- titanium tungsten aluminum carbide Ti₂W₄Al₂C₅ (P-6m2): r²SCAN heat of formation -0.4 eV/atom
- Ca2 I1 Sb1 (R-3m), Hᵢ: r2SCAN, against HSE06's band edges donor energy level below the bottom of the conduction band 0.97 eV, acceptor level position above Ev 0.85 eV, distance of the deepest charge transition level from the closer band edge 0.85 eV
- fourfold-coordinated vacancy adjacent to one Al dopant in polar HfO₂ at Δμ(O) = −3 eV: HSE first-electron lattice relaxation energy E_rel 1.29 eV, optical trap depth of the first electron 3.34 eV, U parameter of the defect centre 0.208 eV
- sodalite-type Mg₄P₆N₁₂S, (211)-oriented surface: r²SCAN (remark: may be polar) specific surface energy 2.2 J m-2
- hexagonal delafossite YCuO₂, Oᵢ: r²SCAN binding energy Eb of one inserted O atom 1.23 eV, relaxation volume of one O interstitial -2.3 Å^3, change in total magnetic moment of the cell on adding one O atom 2 Bohr magnetons, magnitude of the volume change on inserting one O atom 2.3 Å^3
- Cu2 Se4 Si1 Tl2 (Ibam): r2SCAN+rVV10 heat of formation -0.4 eV/atom
- HO–Si–Si(NH)–F dimers: VASP (PBE, initial state) ΔBE(O 1s) -0.09 eV, ΔEB(Si 2p) of the right atom 0.70 eV
- cotunnite (PbCl2) (Pnma): r2SCAN+rVV10 density 5.97 g/cc, formation energy with respect to competing phases -754 meV atom⁻¹, cohesive energy of the solid 3.37 eV/atom; vs experiment: density = 5.899 g/cm³ (273 K), cohesive energy = 2.7 eV per atom